formula, space group, functional, result
α-V2CoO6, No. 12, r²SCAN+U, mean onsite force constant of the cobalt atoms 140 N/m; mean onsite force constant of the vanadium atoms 634 N/m; mean onsite force constant of the oxygen atoms 250 N/m
BaAl2O7B2, No. 155, r²SCAN, mean onsite force constant of the barium atoms 100 N/m; mean onsite force constant of the aluminum atoms 479 N/m; mean onsite force constant of the boron atoms 648 N/m; mean onsite force constant of the oxygen atoms 365 N/m
ZnAgTe2, No. 122, r²SCAN+rVV10, mean onsite force constant of the silver atoms 72 N/m; mean onsite force constant of the zinc atoms 83 N/m; mean onsite force constant of the tellurium atoms 105 N/m
Cu2CaSr3O6, No. 8, r²SCAN, mean onsite force constant of the strontium atoms 138 N/m; mean onsite force constant of the calcium atoms 105 N/m; mean onsite force constant of the copper atoms 234 N/m; mean onsite force constant of the oxygen atoms 134 N/m
FeNaCs2F6, No. 225, r²SCAN+U, mean onsite force constant of the cesium atoms 55 N/m; mean onsite force constant of the sodium atoms 36 N/m; mean onsite force constant of the iron atoms 315 N/m; mean onsite force constant of the fluorine atoms 85 N/m
Ga2Ni6Dy3, No. 229, r²SCAN, mean onsite force constant of the dysprosium atoms 114 N/m; mean onsite force constant of the nickel atoms 104 N/m; mean onsite force constant of the gallium atoms 131 N/m
Al2SeS2, No. 12, r²SCAN+rVV10, mean onsite force constant of the aluminum atoms 172 N/m; mean onsite force constant of the selenium atoms 128 N/m; mean onsite force constant of the sulfur atoms 160 N/m
RhZnF6, No. 148, r²SCAN, mean onsite force constant of the zinc atoms 150 N/m; mean onsite force constant of the rhodium atoms 730 N/m; mean onsite force constant of the fluorine atoms 131 N/m
K2MgH4, I4/mmm, r²SCAN, mean onsite force constant of the potassium atoms 39 N/m; mean onsite force constant of the magnesium atoms 108 N/m; mean onsite force constant of the hydrogen atoms 43 N/m
GaNiAgF6, No. 163, r²SCAN+U, mean onsite force constant of the silver atoms 52 N/m; mean onsite force constant of the nickel atoms 241 N/m; mean onsite force constant of the gallium atoms 365 N/m; mean onsite force constant of the fluorine atoms 130 N/m
TiFeLaCaO6, No. 7, r²SCAN+U, mean onsite force constant of the calcium atoms 105 N/m; mean onsite force constant of the lanthanum atoms 187 N/m; mean onsite force constant of the iron atoms 241 N/m; mean onsite force constant of the titanium atoms 328 N/m; mean onsite force constant of the oxygen atoms 171 N/m
MnPdAsO6, C2/c, r²SCAN+U, mean onsite force constant of the manganese atoms 213 N/m; mean onsite force constant of the palladium atoms 681 N/m; mean onsite force constant of the arsenic atoms 482 N/m; mean onsite force constant of the oxygen atoms 251 N/m
full-Heusler SnHfRu2, -, r²SCAN, mean onsite force constant of the ruthenium atoms 211 N/m; mean onsite force constant of the hafnium atoms 217 N/m; mean onsite force constant of the tin atoms 200 N/m
GaSiTe, No. 166, r²SCAN+rVV10, mean onsite force constant of the gallium atoms 146 N/m; mean onsite force constant of the silicon atoms 192 N/m; mean onsite force constant of the tellurium atoms 121 N/m
CdSeO3, Pnma, r²SCAN, mean onsite force constant of the cadmium atoms 116 N/m; mean onsite force constant of the selenium atoms 532 N/m; mean onsite force constant of the oxygen atoms 209 N/m
SrNiSi2O6, C2/c, r²SCAN+U, mean onsite force constant of the strontium atoms 140 N/m; mean onsite force constant of the nickel atoms 186 N/m; mean onsite force constant of the silicon atoms 719 N/m; mean onsite force constant of the oxygen atoms 316 N/m
InNb2C MAX phase, -, r²SCAN, mean onsite force constant of the niobium atoms 251 N/m; mean onsite force constant of the indium atoms 107 N/m; mean onsite force constant of the carbon atoms 239 N/m
SrTeO4, Pbcn, r²SCAN, mean onsite force constant of the strontium atoms 106 N/m; mean onsite force constant of the tellurium atoms 757 N/m; mean onsite force constant of the oxygen atoms 231 N/m
RuO2, No. 205, r²SCAN, mean onsite force constant of the ruthenium atoms 454 N/m; mean onsite force constant of the oxygen atoms 254 N/m
InIr2Nb2Sb, No. 122, r²SCAN, mean onsite force constant of the niobium atoms 215 N/m; mean onsite force constant of the iridium atoms 250 N/m; mean onsite force constant of the indium atoms 175 N/m; mean onsite force constant of the antimony atoms 217 N/m
MnNbSi, No. 189, r²SCAN, mean onsite force constant of the niobium atoms 205 N/m; mean onsite force constant of the manganese atoms 177 N/m; mean onsite force constant of the silicon atoms 214 N/m
La2Hf2O5Te2, I4/mmm, r²SCAN+rVV10, mean onsite force constant of the lanthanum atoms 168 N/m; mean onsite force constant of the hafnium atoms 366 N/m; mean onsite force constant of the oxygen atoms 177 N/m; mean onsite force constant of the tellurium atoms 103 N/m
GeSiO4, I-4, r²SCAN, mean onsite force constant of the germanium atoms 646 N/m; mean onsite force constant of the silicon atoms 759 N/m; mean onsite force constant of the oxygen atoms 367 N/m
antiperovskite SnCa3O, No. 221, r²SCAN, mean onsite force constant of the calcium atoms 87 N/m; mean onsite force constant of the tin atoms 76 N/m; mean onsite force constant of the oxygen atoms 98 N/m